DD-PBE0 on HSE06 geometries run on monoclinic zirconium dioxide (P21/c), nitrogen–aluminum complex (N_O–Al_Zr), charge -1, spin 1/2, on the O site with 3 Zr at a mean 2.09 Å, about C1 symmetry, nucleus: O with 1 Al at 1.86 Å and 2 Zr at 2.02 to 2.14 Å, 2.76 Å from the atom with the most spin (remark: this charge is never the stable one) finished: isotropic hyperfine interaction with the oxygen-17 nucleus = -5.68 MHz, A_dip(¹⁷O) (A∥ = A_iso + 2A_dip) = -2.68 MHz, ¹⁷O quadrupolar coupling constant C_Q = -0.92 MHz, site spin magnetisation (Voronoi-cell integration) = 0.015 electrons
B2GP-PLYP-D3(BJ)//ωB97X-D3(BJ) run on gas-phase dissociative ionization e⁻ + TePhCl → TeCl⁺ + Ph + 2 e⁻ (remark: not checked against measurements) finished: thermodynamic threshold (T = 0 K) = 11.59 eV
DFT-r2SCAN run on Si dangling bond backed by three C near the nitrided SiO2/4H-SiC interface on the polar faces, 0.7 Å into the 4H-SiC from interface 1, the Si face, (0001), of 4H-SiC against nitrided SiO2, total charge +1, reaction: Si-H → bare Si + H on a nearby anion (remark: one path at one site in one model; only H's modes are counted; the same calculation in HSE06 missed its lab check) finished: zero-point energy contribution to the forward reaction barrier for hydrogen (¹H) = -0.104 eV, zero-point correction to the forward migration or reaction barrier for ²H = -0.073 eV, ZPE correction to the reverse activation energy (H) = -0.189 eV, zero-point contribution to the barrier of the back reaction with deuterium = -0.134 eV, zero-point energy correction to the reaction energy, with hydrogen = 0.085 eV, zero-point energy correction to the reaction energy, with deuterium = 0.060 eV
r2SCAN+rVV10//rev-vdW-DF2 run on Pt(CH3)2(CO)2 adsorbate on the Si-terminated (011) surface of PtSi (axis setting b < a < c) precovered with 15.8 Si atoms per nm², lateral cell area: 1.58 nm² (remark: the same calculation in rev-vdW-DF2 missed its lab check on clean surfaces; the surface itself rearranges; it may split as it lands; the search may have missed a lower arrangement of the layer) finished: change in adsorption energy relative to the clean surface (positive = weaker binding) = 0.48 eV
DFT-HSE06 run on quartz (silicon dioxide) (P3221), phosphorus–hafnium complex (P_Si–Hf_Si), charge 0, spin 1/2, about C1 symmetry, nucleus: P with 4 O at 1.58 to 1.73 Å, part of the defect and with the most spin (remark: this charge is never the stable one; the isotropic part lacks core polarization) finished: ³¹P Fermi contact hyperfine constant = 3441 MHz, ³¹P dipolar HFC A_dip (A∥ = A_iso + 2A_dip) = 148 MHz
PBE0-D3(BJ)//ωB97X-D3(BJ) run on complex between the products Hf(CH3O)2F2 and CH3OH of the gas-phase Hf(CH3O)3F + HF protolysis, total electron spin 0 (remark: not checked against measurements) finished: 298 K enthalpy referenced to the isolated reactants = -103.3 kJ/mol
r2SCAN+rVV10 run on Ru(0001) + 1/4 ML O (hcp hollows, 2×2), band of the Ru-C stretch of CH bonded to two C and Ru (mixed with the antisymmetric Ru-C stretch of C bonded to two C and three Ru; one mode per cell) at the reacting site after the step RuCp2 → C10H9Ru* + H* (RuCp2 dissociates at a C-H bond of a ring), A_cell = 1.0 nm² (remark: not checked against measurements; the product may have lower forms) finished: IR intensity per cell with the field normal to the surface = 7.3 km/mol
LDA on r2SCAN+rVV10 geometries run on slab of Pca2_1 Hf0.5Zr0.5O2(111) in contact on both sides with the (111) surface of short-circuited rhodium electrodes, 6 cation planes thick, ordered alloy, fcc Rh strained to fit the film, abrupt single-domain model, polarization counted from cubic fluorite, with 1/2 O added for each outermost cation at its top interface, polarized toward the top interface (remark: not checked against measurements; includes any change in the interface's reconstruction) finished: uncorrected oxygen incorporation energy at the stoichiometric interface with respect to O2 at 0 K = -2.73 eV per O added